According to r2SCAN+rVV10, C₆H₂Cl₂INO₂ in Pnma has a C 2p orbital occupancy per atom of 2.6, a band center ε_2p − E_VBM of occupied C states of -5.10 eV, a H 1s orbital occupancy per atom of 0.6, a band center ε_1s − E_VBM of occupied H states of -5.98 eV, an O 2p orbital occupancy per atom of 4.3 and a band center ε_2p − E_VBM of occupied O states of -4.10 eV.
According to r2SCAN shifted to the HSE06 gap, Be₂BaK₂H₈ in R3̄m has a n(E ⊥ c) at 589 nm of 1.78 and a refractive index along the c axis at 589 nm of 1.76.
At the r2SCAN+rVV10 level, BiInBa₂As in P2₁/m shows an atomic volume of 38.5 Å^3/atom.
According to r2SCAN, NpFeKN₃ in P1̄ has an effective mass of holes at an angle of 15° to [11̄1] of 13 m₀ and an effective mass of holes at 33° to the a-axis of 20 m₀.
According to r2SCAN+rVV10, NbSrRb₅P₄ in Cc has an electron effective mass at 2° from the c axis of 1.8 m₀, an effective mass of electrons along the crystallographic b axis of 4.2 m₀ and a m_n* at 2° to the bc-plane normal of 10 m₀.
According to r2SCAN+rVV10, ordered KI₀.₅Br₀.₅ in Pmmn has a formation energy from the elements of -1.83 eV per atom.
According to r2SCAN+U, CoAlO3 in R-3 has a NN Al–O separation of 1.85 Å and a NN Co–O separation of 1.91 Å.
At the r2SCAN level, Hf3NbMn4 in Pmmm shows a NN Nb–Mn separation of 2.62 Å and a NN Hf–Mn separation of 2.68 Å.